Within r²SCAN, MoMnGaC [P-6m2] is found to have an optical reflectivity R at 450 nm of 47 %, an optical reflectivity R at 550 nm of 45 %, an optical reflectivity R at 633 nm of 52 % and an optical reflectivity R at 650 nm of 53 %.

Sr2MgZn3Ge4 [P-4m2] was studied in r²SCAN, where its optical reflectivity R at 450 nm equals 52 %, its optical reflectivity R at 550 nm equals 44 %, its optical reflectivity R at 633 nm equals 42 % and its optical reflectivity R at 650 nm equals 42 %.

SrMgAuGe2 [I-4m2] was studied in r²SCAN, where its optical reflectivity R at 450 nm equals 45 %, its optical reflectivity R at 550 nm equals 44 %, its optical reflectivity R at 633 nm equals 42 % and its optical reflectivity R at 650 nm equals 43 %.

Pd2In2Al [P-3m1] was studied in r²SCAN, where its optical reflectivity R at 450 nm equals 51 %, its optical reflectivity R at 550 nm equals 52 %, its optical reflectivity R at 633 nm equals 52 % and its optical reflectivity R at 650 nm equals 52 %.

LaBi3 [I4/mmm] was studied in r2SCAN+rVV10, where its optical reflectivity R at 450 nm equals 58 %, its optical reflectivity R at 550 nm equals 59 %, its optical reflectivity R at 633 nm equals 66 % and its optical reflectivity R at 650 nm equals 67 %.

Within r²SCAN, HfRh2Au [P4/mmm] is found to have an optical reflectivity R at 450 nm of 60 %, an optical reflectivity R at 550 nm of 56 %, an optical reflectivity R at 633 nm of 52 % and an optical reflectivity R at 650 nm of 51 %.

Within r²SCAN, rock-salt InP is found to have an optical reflectivity R at 450 nm of 59 %, an optical reflectivity R at 550 nm of 51 %, an optical reflectivity R at 633 nm of 42 % and an optical reflectivity R at 650 nm of 40 %.

Within r²SCAN, La2Pd9Ga [Cmmm] is found to have an optical reflectivity R at 450 nm of 56 %, an optical reflectivity R at 550 nm of 58 %, an optical reflectivity R at 633 nm of 61 % and an optical reflectivity R at 650 nm of 61 %.

RhAl6Si2 [P-62m] was studied in r²SCAN, where its optical reflectivity R at 450 nm equals 70 %, its optical reflectivity R at 550 nm equals 65 %, its optical reflectivity R at 633 nm equals 63 % and its optical reflectivity R at 650 nm equals 62 %.

Cu4Au3Zn4 [Immm] was studied in r²SCAN, where its optical reflectivity R at 450 nm equals 58 %, its optical reflectivity R at 550 nm equals 67 %, its optical reflectivity R at 633 nm equals 70 % and its optical reflectivity R at 650 nm equals 70 %.

Ba2Ir2Sn [C2/c] was studied in r²SCAN, where its optical reflectivity R at 450 nm equals 45 %, its optical reflectivity R at 550 nm equals 48 %, its optical reflectivity R at 633 nm equals 50 % and its optical reflectivity R at 650 nm equals 50 %.

LaRu2RhGa4 [R-3m] was studied in r²SCAN, where its optical reflectivity R at 450 nm equals 47 %, its optical reflectivity R at 550 nm equals 47 %, its optical reflectivity R at 633 nm equals 49 % and its optical reflectivity R at 650 nm equals 49 %.

tetragonal Ni3P was studied in r²SCAN, where its optical reflectivity R at 450 nm equals 47 %, its optical reflectivity R at 550 nm equals 54 %, its optical reflectivity R at 633 nm equals 54 % and its optical reflectivity R at 650 nm equals 55 %.

CaRhAs [I4_1md] was studied in r²SCAN, where its optical reflectivity R at 450 nm equals 50 %, its optical reflectivity R at 550 nm equals 52 %, its optical reflectivity R at 633 nm equals 51 % and its optical reflectivity R at 650 nm equals 51 %.

Ba2In3Sn [Cm] was studied in r²SCAN, where its optical reflectivity R at 450 nm equals 56 %, its optical reflectivity R at 550 nm equals 53 %, its optical reflectivity R at 633 nm equals 51 % and its optical reflectivity R at 650 nm equals 51 %.

SrYPt4Si4 [P4mm] was studied in r²SCAN, where its optical reflectivity R at 450 nm equals 33 %, its optical reflectivity R at 550 nm equals 52 %, its optical reflectivity R at 633 nm equals 57 % and its optical reflectivity R at 650 nm equals 59 %.

Within r²SCAN, ZrRh2Cu [Fm-3m] is found to have an optical reflectivity R at 450 nm of 51 %, an optical reflectivity R at 550 nm of 59 %, an optical reflectivity R at 633 nm of 48 % and an optical reflectivity R at 650 nm of 50 %.

Within r²SCAN, Ba3Ge5 [Cmcm] is found to have an optical reflectivity R at 450 nm of 40 %, an optical reflectivity R at 550 nm of 41 %, an optical reflectivity R at 633 nm of 36 % and an optical reflectivity R at 650 nm of 35 %.

VCr2Ir5 [Immm] was studied in r²SCAN, where its optical reflectivity R at 450 nm equals 66 %, its optical reflectivity R at 550 nm equals 65 %, its optical reflectivity R at 633 nm equals 64 % and its optical reflectivity R at 650 nm equals 64 %.

Ti2CAs [R3m] was studied in r²SCAN, where its optical reflectivity R at 450 nm equals 47 %, its optical reflectivity R at 550 nm equals 48 %, its optical reflectivity R at 633 nm equals 50 % and its optical reflectivity R at 650 nm equals 51 %.

Y2Al [I4/mmm] was studied in r²SCAN, where its optical reflectivity R at 450 nm equals 48 %, its optical reflectivity R at 550 nm equals 52 %, its optical reflectivity R at 633 nm equals 55 % and its optical reflectivity R at 650 nm equals 55 %.

Pd6Cu2In [C2/m] was studied in r²SCAN, where its optical reflectivity R at 450 nm equals 60 %, its optical reflectivity R at 550 nm equals 64 %, its optical reflectivity R at 633 nm equals 66 % and its optical reflectivity R at 650 nm equals 67 %.

Within r²SCAN, LaYPtAg [F-43m] is found to have an optical reflectivity R at 450 nm of 48 %, an optical reflectivity R at 550 nm of 36 %, an optical reflectivity R at 633 nm of 38 % and an optical reflectivity R at 650 nm of 41 %.

Ca7Si3N2 [P2/m] was studied in r²SCAN, where its optical reflectivity R at 450 nm equals 34 %, its optical reflectivity R at 550 nm equals 35 %, its optical reflectivity R at 633 nm equals 31 % and its optical reflectivity R at 650 nm equals 30 %.